First-principles data

formula & space group & theory & result \\
\hline
Tl$_2$PdLi & Fm$\bar{3}$m & DFT-PBEsol & ω$_{log}$ (with SOC) 6.5 meV; clean-limit London penetration depth with spin-orbit coupling 36 nm; ξ$_{clean}$ (incl. spin-orbit coupling) 722 nm; Fermi-surface variation of the superconducting energy gap Δ, spin-orbit interaction included 17 %; λ$_{ep}$⟨(ħω)²⟩ including spin–orbit effects 71 meV² \\
Tl$_2$LuLi & P4/mmm & DFT-PBEsol & ω$_{log}$ (with SOC) 7.0 meV; clean-limit London penetration depth with spin-orbit coupling 45 nm; ξ$_{clean}$ (incl. spin-orbit coupling) 1734 nm; λ$_{ep}$⟨(ħω)²⟩ including spin–orbit effects 55 meV² \\